Calculated properties

[r2SCANh] Cs2PtIBr3 (Amm2), S substituting for I, 1 in 4: calculated energy separation between the highest filled and lowest empty states = 1.440 eV, total magnetic moment per cell = 1 Bohr magnetons, highest spin moment of any atom = 0.387 Bohr magnetons
[PBE+U] GeSi11 (P3m1), Co substituting for Si (site 3 of 11), 1 in 33 (remark: doubtful: the moment doesn't fit the electron count, so bands are partly filled on this k-mesh): calculated energy separation between the highest filled and lowest empty states = 0.000 eV